| Compound | System | Functional | Remark | Arrhenius activation energy E<sub>a</sub>,des for desorption of the intact molecule, T = 250 °C [eV] | log10 k<sub>des</sub> (k<sub>des</sub> in s⁻¹) for desorption of the intact molecule at 150 °C | log10 k<sub>des</sub> (k<sub>des</sub> in s⁻¹) for desorption of the intact molecule at 250 °C | log10 k<sub>des</sub> (k<sub>des</sub> in s⁻¹) for desorption of the intact molecule at 350 °C |
|---|---|---|---|---|---|---|---|
| amorphous SiO2 with 4.1 OH per nm² | methoxo(methyl)bis(methylcyclopentadienyl)hafnium adsorbed on a full inhibitor layer of butylphosphonic acid (bound by BuPO3H2 + OH* → PC4H10O3* + H2O; 3.4 per nm²), 1.45 nm² cell | transition-state theory on ωB97M-V//r²SCAN+rVV10 | not checked against measurements; one patch of a glass that a learned potential made; the slab has a lower form; with estimated vibrations | 0.94 | 7.6 | 9.7 | 11.2 |